Al2In2N2PAs in P1, triclinic was studied in DFT (PBEsol), where its average volume per atom equals 17.4 Å^3/atom. RbC2N2Br in C2/m, monoclinic (ε_biax = -2.25% in the (001) plane) was studied in DFT (PBEsol), where its average volume per atom equals 27.6 Å^3/atom. CaAg4P2 in Cmmm, orthorhombic (at a pressure of 10 GPa) was studied in HSE06 hybrid DFT, where its average volume per atom equals 16.8 Å^3/atom. InAl2AsBi2 in P3m1, trigonal was studied in r2SCAN meta-GGA, where its average volume per atom equals 30.9 Å^3/atom. Within CAM-B3LYP+SOC, Y2Sc2AlN5 in R3m (-2% uniaxial strain along [1-100]) is found to have an average volume per atom of 11.9 Å^3/atom. ZrRhPdAu in Pmmm was studied in PET-MAD-S 1.6 (machine-learned potential), where its average volume per atom equals 16.3 Å^3/atom. Within DFT-LDA, Sr2AuAg in P4/mmm, tetragonal is found to have an average volume per atom of 26.1 Å^3/atom. TiRuTe in F-43m was studied in r2SCAN meta-GGA, where its average volume per atom equals 19.0 Å^3/atom.